Simulation summary

We ran r²SCAN on TaCoIr (Pmma) (2 + 2 superlattice) and found that its mean separation ⟨d⟩ between cobalt and its 12 closest neighbors is 2.659 Å.